Simulation summary

compound  space group  functional  incompressibility [GPa]  experiment
ordered Ta0.5Nb0.5Ni3  P-6m2  r²SCAN  239  -
LiCuZnTe2  R3m  r²SCAN  49  -
Li3Ga3As4O12  P2_12_12  r²SCAN  48  -
Mn4SiBi2  I4/mcm  r²SCAN  50  -
Ag2CdSiSeS3  Cm  r²SCAN  59  -
Fe7Co11  P4/mmm  r²SCAN  201  -
CsTa26Nb4S4  P4/mmm  r²SCAN  111  -
NaScS2  R-3m  r²SCAN+rVV10  59  -
GeSi7  Pmma  r²SCAN  94  -
LiSrYMg3N4  C2/m  r²SCAN  115  -
Ba10O(PO4)6  P-6  r²SCAN  61  -
CsIrPtSiAs  Imm2  PBEsol  55  -
Mo16Co16Ga15  I-43m  r²SCAN  198  -
Zr3Co39Ga38  P4/m  r²SCAN  174  -
zincblende LiBr  -  r²SCAN+rVV10  22  LiBr (Fm-3m): bulk modulus 23.8 GPa
Hf2AlC  Cmcm  r²SCAN  153  -
BaLaY4O8  P21/m  r²SCAN  126  -
LiPdIn2  Fm-3m  r²SCAN+rVV10  87  -
SrSiN2  C2/c  r²SCAN  141  -
Sc3HfB6  Amm2  r²SCAN  175  -
Cu29Se16  P-1  r²SCAN  32  -
LiCa2ICl3F  P-1  r²SCAN+rVV10  17  -
AgMg2InS4  I-42m  r²SCAN+rVV10  61  -
Fe2Rh3Al  P-3m1  r²SCAN  213  -
CsHf2N3  Cmc21  r²SCAN  126  -
BaGe  Cmcm  r²SCAN  32  -
Sc4ON3  Pm-3m  r²SCAN  211  -
RbY2InSe4  R-3m  r²SCAN+rVV10  42  -
Ti7V8SiO28  P1  r²SCAN+U  133  -
double perovskite Ba2YReO6  -  r²SCAN  154  -
Sc4Si3Te  Cmcm  r²SCAN+rVV10  74  -
KNO3  R-3c  r²SCAN+rVV10  20  -